Calculated properties

[GAM] barium silver antimonide (BaAgSb) in I41md, (100) surface, film thickness 7.1 Å: calculated band gap = 0.00 eV
[DSH] As2OS2 in C2/m: calculated band gap = 2.27 eV
[HSE06] calcium zinc cadmium silicide (Ca4ZnCdSi2) in P4/mmm: calculated band gap = 0.00 eV
[r2SCAN] VPt4 in I4/m: calculated band gap = 0.00 eV
[HISS] Mg2HgZn2Te5 in Imm2, (100) surface, 4.4 Å film: calculated band gap = 3.28 eV
[r2SCAN] PtCu3 in P63/mmc, (0001) surface, 10.6 Å film: calculated band gap = 0.00 eV [measured: bulk PtCu3 (disordered fcc (A1), Fm-3m): band gap = 0 eV (metallic, no gap)]
[HSE06] AgCu9 intermetallic in C2/m, (100) surface, film thickness 12.1 Å: calculated band gap = 0.00 eV
[r2SCAN] Sc3Pt2In intermetallic in P4/mmm, (101) surface, film thickness 6.3 Å: calculated band gap = 0.00 eV
[HSE06] lanthanum titanium oxide (La2Ti2O7), (110)-oriented film, thickness ≈ 12 Å, indices referred to the ordered cell, S substituted for the outermost O: calculated band gap = 4.35 eV
[LDA] SiAsS in P-1, two-dimensional crystal, 2L: calculated band gap = 1.36 eV
[M08-SO] Cs4Au2Cu2TeSe2S in P1 (remark: doubtful: the step to a band edge, which was taken from another method's bands, may not hold here): calculated band gap = 4.04 eV
[HSE06] tantalum niobium silicide (TaNb2Si2) in P4/mbm: calculated band gap = 0.00 eV